DFT results

Calculations on the (11-20) surface of NiCuSb2 [P-3m1] (8.1 Å film) with r²SCAN+rVV10 (remark: doubtful: it includes the strain energy of another functional's geometry) yield an E_surf of 1.0 J/m2. With PET-OMat-S (machine-learned potential), we obtain for Sc4BiTeSe2 [I-4m2] a V/N of 24 Å^3/atom. Calculations on an Al2Nb2Ti3(0001) slab [#166] (film thickness 6.7 Å) with PET-OMAD-S (machine-learned potential) yield an E_surf of 2.3 J/m2. With r2SCAN meta-GGA, we obtain for the (100) surface of AuGa [Pnma] (9.1 Å film) a nearest-neighbor distance averaged over all atoms of 2.577 Å, a film thickness (nucleus to nucleus) of 7.961 Å and a smallest interatomic separation of 2.551 Å. Calculations on SrNiSO2 [Cmcm] with DFT-LDA (remark: doubtful: it includes the strain energy of another functional's geometry) yield a ΔE_mix vs. P63/mmc SrNiO3 and P63/mmc SrNiS3 of 117.2 meV/atom. Calculations on a SnY5Se4(100) slab [#87] (film thickness 18.3 Å) with DFT (PBEsol) yield an E_surf of 0.8 J/m2. With BLYP, we obtain for Al_Fe (site 2 of 3) in Ni7Pt4Fe5 [#47] (dopant: Al, 20%) an average DOS within approximately ±0.4 eV of the Fermi level of 0.850 states/eV per atom, a degree of spin polarisation around E_F of -53.75 %, a total spin magnetic moment of the cell of 17.32 Bohr magnetons and a largest on-site spin moment of 3.071 Bohr magnetons. With r²SCAN+SOC, we obtain for a TaTi2Ge6(001) slab [#21] (film thickness 20.2 Å) an E_vac − E_F of 4.1 eV.